Calculated properties

r²SCAN run on LaZn2Ge2 in I4/mmm finished: reflectivity for light of wavelength 450 nm = 58 %, reflectivity for light of wavelength 550 nm = 61 %, reflectivity for light of wavelength 633 nm = 64 %, reflectivity for light of wavelength 650 nm = 65 %
r²SCAN run on ordered Y2Ge0.25Si0.75Se in R-3m, #166 finished: real part of the dielectric function at 633 nm = 4.6, imaginary dielectric function ε2(633 nm) = 10
r2SCAN + SOC run on AgTaF6 (silver hexafluorotantalate) in R-3, #148 finished: spin splitting of the valence band = 0.00 meV, valence-band spin-splitting strength αv = 0.00 eV Å, spin splitting of the conduction band = 0.00 meV, CB spin-splitting coefficient α = 0.00 eV Å
r2SCAN+rVV10 run on YSnSe in I4/mmm, #139 finished: principal component of the electric field gradient at the yttrium site = -0.47 ×10²¹ V/m², asymmetry parameter η of the Y EFG tensor = 0.00, principal component of the electric field gradient at the tin site = -17.2 ×10²¹ V/m², asymmetry parameter η of the Sn EFG tensor = 0.39, principal component of the electric field gradient at the selenium site = -6.35 ×10²¹ V/m², asymmetry parameter η of the Se EFG tensor = 0.00
r²SCAN run on NaCu3MnS4 in P-43m, #215 finished: free-carrier plasma frequency = 1.16 eV, rms electron group velocity at EF = 1.62 ×10⁵ m/s, product of resistivity and mean free path = 68.6 ×10⁻¹⁶ Ω m², spin polarisation of the current = 100 %
r²SCAN run on Ba2LaZn6 in P6/mmm, #191 finished: barium 5p occupation number per atom = 6.0, occupied Ba 5p band centre relative to EF = -13.74 eV, lanthanum 5d occupation number per atom = 2.7, occupied La 5d band centre relative to EF = -1.74 eV, lanthanum 4f occupation number per atom = 0.2, occupied La 4f band centre relative to EF = -1.06 eV
r²SCAN run on MgPd9In2 in P4/mmm, #123 finished: D(EF) = 0.87 per eV per atom
r²SCAN run on Sr2Ag3ZnGe4 in P-4m2, #115 finished: interband contribution to ε2 at 3 eV = 12, interband contribution to ε2 at 5 eV = 6.0